{"compound": "hexagonal LiBeB2C2", "space_group": "P63/mmc, no. 194", "method": "r2SCAN meta-GGA", "D_calc [g/cm^3]": 2.44, "cohesive energy Ec [eV/atom]": 5.63, "DOS at the Fermi level [per eV per atom]": 0.039}
{"compound": "orthorhombic KMnFeAs2", "space_group": "Cccm, no. 66", "method": "r2SCAN meta-GGA", "V/N [Å^3/atom]": 22.8}
{"compound": "KOsO3", "space_group": "R-3m", "method": "r2SCAN with spin-orbit coupling, self-consistent", "MAE per unit volume K in r2SCAN with self-consistent spin-orbit coupling [MJ/m³]": -22.32, "E_MCA per magnetic atom (self-consistent r2SCAN+SOC) [meV]": -9.521}
{"compound": "FeNiSb4", "space_group": "P2/m", "method": "r2SCAN meta-GGA", "ΔEf [eV/atom]": -0.06}